| compound | case | theory | remark | result |
|---|---|---|---|---|
| Si(110) surface with each topmost Si atom bonded to one H atom | etch step (*Si)(*SiH)2SiF + H2O(g) → (*Si)(*SiH)SiF(OH) + *SiH2 (H2O breaking the Si-Si chain bond), 1.25 nm² supercell | transition-state theory on RPBE//r2SCAN+rVV10 | r2SCAN+rVV10 missed its lab check on barriers | log₁₀[r(1 Torr, 25 °C)/s⁻¹] for reaction from the gas phase (r per free site) -33.6; log₁₀[r(1 Torr, 250 °C)/s⁻¹] for reaction from the gas phase (r per free site) -18.2; log₁₀[r(1 Torr, 600 °C)/s⁻¹] for reaction from the gas phase (r per free site) -9.8 |
| bare α-quartz SiO2(0001), closed by siloxane bridges | etch step (*O)4Si + H2O(g) → (*O)3Si(OH) + *OH (H2O breaking the Si-O back bond), 1.44 nm² supercell | transition-state theory on HSE06-D3(BJ)//r2SCAN+rVV10 | r2SCAN+rVV10 missed its lab check on barriers; a higher saddle may lie on the way | log₁₀[r(1 Torr, 25 °C)/s⁻¹] for reaction from the gas phase (r per free site) -38.7; log₁₀[r(1 Torr, 250 °C)/s⁻¹] for reaction from the gas phase (r per free site) -21.5; log₁₀[r(1 Torr, 600 °C)/s⁻¹] for reaction from the gas phase (r per free site) -12.3; log10 of the elementary-step rate constant in s⁻¹ from the adsorbed state at T = 25 °C -32.9; log10 of the elementary-step rate constant in s⁻¹ from the adsorbed state at T = 250 °C -14.9 |